Calculated properties

crystal & system & method & remark & infrared intensity (per cell, field normal to the surface) [km/mol] \\
\hline
Si(110) with adsorbed H covering the rest of the surface & band of the Si-H stretch of SiH bonded to three Si (one mode per cell) at the reacting site before the step SiH2Cl2(g) → SiHCl2* + H* (at two bonded surface atoms (bare Ge and bare Ge)), lateral cell size 1.3 nm² & r2SCAN+rVV10 & not checked against measurements; this method's intensities are noisy on Si and Ge, and weak ones by twofold or more & 13 \\
amorphous SiO2 with 4.1 OH per nm² & band of the Mo-Cl stretch of Cl bonded to Mo (mixed with the skeletal bend at Si bonded to four O; skeletal bend at Mo bonded to four Cl and two O; 2 modes per cell) at the reacting site before the step O-H* + O-MoCl4* → (O)2MoCl3* + HCl (earlier: MoCl5 binds at O-H and loses Cl as HCl), 1.5 nm² cell & r2SCAN+rVV10 & not checked against measurements; one small patch, and a learned potential made the glass; less sure, as it couples to atoms that were held & 75 \\